Calculated properties

We ran DFT (PBEsol) on the (110) surface plane of stishovite (silicon(IV) oxide) (slab thickness = 5.9 Å) and found that its mean distance to the nearest neighbour is 1.700 Å, its distance between the film's outermost nuclei is 5.508 Å and its shortest distance between two atoms is 1.661 Å.
When the (010) surface plane of ordered W0.5Mo0.5GeSi (Amm2) (slab thickness = 4.6 Å) is calculated with DFT (PBE), the mean distance to the nearest neighbour is 2.549 Å, the distance between the film's outermost nuclei is 3.100 Å and the shortest distance between two atoms is 2.485 Å.
When the (10-10) surface plane of PdCo2 (P-3m1) (slab thickness = 11.4 Å) is calculated with DFT (PBE), the mean distance to the nearest neighbour is 2.441 Å, the distance between the film's outermost nuclei is 9.909 Å and the shortest distance between two atoms is 2.359 Å.
We ran DFT (PBEsol) on the (010) surface of ZrTiS4 (P21/m) (5.5 Å film) and found that its mean distance to the nearest neighbour is 2.333 Å, its distance between the film's outermost nuclei is 6.479 Å and its shortest distance between two atoms is 2.208 Å.
When the (001) surface of ZnAl2 (Immm) (16.9 Å film) is calculated with DFT (PBEsol), the mean distance to the nearest neighbour is 2.763 Å, the distance between the film's outermost nuclei is 15.49 Å and the shortest distance between two atoms is 2.746 Å.
We ran DFT (PBE) on the (10-10) surface plane of HfTa2O6 (P-3m1) (slab thickness = 9.4 Å) and found that its mean distance to the nearest neighbour is 2.028 Å, its distance between the film's outermost nuclei is 9.014 Å and its shortest distance between two atoms is 1.914 Å.
We ran PBE+D3(BJ) on an ultrathin sheet of ordered Sn0.5Si0.5STe (Pm) (thickness 1 layer) and found that its mean distance to the nearest neighbour is 2.504 Å, its height between the outermost atoms is 3.227 Å, its lattice constant a is 3.598 Å and its lattice constant b is 6.525 Å.
When the (100) surface plane of TiPdSi2 (Pmn21) (slab thickness = 7.8 Å) is calculated with DFT (PBE), the mean distance to the nearest neighbour is 2.502 Å, the distance between the film's outermost nuclei is 6.121 Å and the shortest distance between two atoms is 2.430 Å.
When the (110) surface of zinc-blende GaSb (F-43m) (4.4 Å film) is calculated with r2SCAN meta-GGA, the mean distance to the nearest neighbour is 2.608 Å, the distance between the film's outermost nuclei is 2.743 Å and the shortest distance between two atoms is 2.608 Å.
We ran DFT (PBEsol) on the (100) surface plane of TiNiGe2 (Pmn21) (slab thickness = 3.9 Å) and found that its mean distance to the nearest neighbour is 2.435 Å, its distance between the film's outermost nuclei is 2.799 Å and its shortest distance between two atoms is 2.400 Å.
When the (001) surface of NiSi (Pmmn) (4.7 Å film) is calculated with DFT (PBEsol), the mean distance to the nearest neighbour is 2.317 Å, the distance between the film's outermost nuclei is 3.115 Å and the shortest distance between two atoms is 2.317 Å.
We ran r2SCAN meta-GGA on the (010) surface plane of Ta2O5 (ditantalum pentoxide) (Cmmm) (slab thickness = 19.5 Å) and found that its mean distance to the nearest neighbour is 1.933 Å, its distance between the film's outermost nuclei is 17.56 Å and its shortest distance between two atoms is 1.882 Å.